{"compound": "decomposition of surface-bound N2H4 to surface-bound NH2NH and H on Mo(321) with 3.0 coadsorbed (CH3)3CN per nm²", "system": "simulation cell of 1.67 nm² in the surface plane", "method": "harmonic transition-state theory on RPBE//rev-vdW-DF2", "remark": "the layer rearranges into a lower form than its reference; the layer has a lower arrangement that the search missed; the search may have missed a lower arrangement of the layer", "log10 of the reverse rate constant in s⁻¹ at 300 °C, per site at unit coverages": 0.4}